Computed values

crystal; symmetry; system; theory; remark; result
MoSi2; I4/mmm; C11b structure, under a constant hydrostatic tension of 2 GPa, in tension along [100], other stresses relaxed, stress and strain counted from the hydrostatic state; PBEsol; past the first instability in r2SCAN; "true stress at 15% elongation 35.7 GPa; true stress at 16.2% elongation 35.0 GPa; true stress at 17.5% elongation 33.0 GPa"
the (41-53) twin boundary in hcp Ru; -; -; r2SCAN; -; d_min(Ru-Ru) 2.26 angstrom
NH2NH adsorbed on Rh(211); -; -; rev-vdW-DF2; -; "closest N(ads)–Rh(surf) contact 2.08 angstrom; intra-adsorbate N–H bond length 1.03 angstrom; length of the N–N bond in the adsorbed state 1.45 angstrom"
β-Si₃N₄(0001) surface terminated with 6.0 OH nm⁻² and 6.0 NH nm⁻²; -; "reaction C4H12NOSi* + H* → C4H13NOSi at a full inhibitor layer of bis(dimethylamino)dimethylsilane (bound by SiMe2(NMe2)2 + H* → SiC4H12N* + C2H7N; 2.0 per nm²), 1.50 nm² cell"; transition-state theory on ωB97M-V//r2SCAN+rVV10; "r2SCAN+rVV10 missed its lab check on layers' densities and losses; the products lie above the transition state; the slab has a lower form"; "forward Arrhenius activation energy at 250 °C 2.72 eV; log10[k₊ (s⁻¹)] for the forward reaction at 250 °C -15.0"
w-AlN(0001) parallel-plate capacitor (NiAl(110) plates, shorted, V = 0); -; 8 cation planes thick, CsCl-type NiAl strained to fit the film, abrupt single-domain model; PBEsol on r2SCAN+rVV10 geometries; "not checked against measurements; the electrode is strained by up to 6.0%"; out-of-plane electric field Ez inside the film (negative if antiparallel to P) 2.3 MV/cm
interstitial Cl in amorphous In-Ga-Zn oxide (In:Ga:Zn = 4:2:3); -; charge -1, as a chloride ion, with Cl bonded to Zn at 2.62 Å, In at 2.67 Å, Zn at 2.76 Å, In at 2.81 Å, In at 2.97 Å; r2SCAN; a learned potential made the glass; "highest harmonic frequency from a partial Hessian of the defect atoms only 261 cm^-1; Bader charge q_Bader of that Cl -0.70 e"
aqueous ligand substitution [MoO₂(OH)₂(H₂O)] + C₇H₆O₃ → [MoO₂(C₇H₅O₃)(OH)(H₂O)] + H₂O; -; ligand, in any protonation state: salicylate; ωB97M-V/SMD//B3LYP-D4 with no outer waters; not checked against measurements, and ωB97M-V/SMD's mean absolute error on binding constants is 8.1 log units; "log K value for the reaction at 25 °C 0.3; standard molar Gibbs energy of reaction at 25 °C -2.0 kJ/mol"
gas-phase reaction Ga(triaz) → Ga + triaz; -; triaz: 1,3-diisopropyltriazenido; ωB97M(2)//PBE0-D3(BJ); not checked against measurements; ΔH_diss(298 K) of the bond 341.0 kJ/mol
clean (010)-oriented NiSi surface (Pnma convention, b shorter than a and c); -; Cl atom (bonded to Si of the surface) of reacted TiCl4 (split into Cl3Ti (on Ni and Si) and Cl (on Si)), coverage 0.89 per nm²; RPBE ΔSCF on r2SCAN+rVV10 geometries; "its lab check passed, but had no case like this; the thin slab distorts; the surface is metastable, as it has a lower form; other products may be lower"; Cl 2p3/2 XPS peak position on a Fermi-referenced binding-energy scale calibrated with one measured line 198.41 eV
one Re atom adsorbed on free-standing monolayer graphene with a pentagon-heptagon grain boundary of tilt angle 21.8°; -; -; r2SCAN+rVV10; this method missed its lab check; "relative energy of the deepest site (zero: Re atom in its bulk) 7.27 eV; transition-state energy for passing through the sheet, relative to bulk Re 10.25 eV; lowest-energy-site energy with respect to an adatom on the pristine monolayer -0.53 eV; ETS for penetration vs. adatom on the pristine sheet 2.46 eV"
AlCl₃/TiN(111) (Ti-terminated, clean); -; coverage 1.08 per nm², intact; r2SCAN+rVV10; "this method missed its lab check; the slab's magnetism is unchecked; the slab's magnetism is probably much exaggerated; at best metastable, as a reacted form is lower in r2SCAN+rVV10"; adsorption energy referenced to half a gas-phase Al₂Cl₆ molecule -2.34 eV
an interstitial O2 molecule in amorphous In-Ga-Zn oxide (In:Ga:Zn = 1:3:6); -; at a site beside a void where it rests at charge 0 as a triplet O2 molecule, with O bonded to no metal, and O bonded to no metal; r2SCAN; "a learned potential made the glass; not checked against measurements, and a related check on crystals missed; one site in one model"; (0/-) level's depth below the conduction band minimum 0.80 eV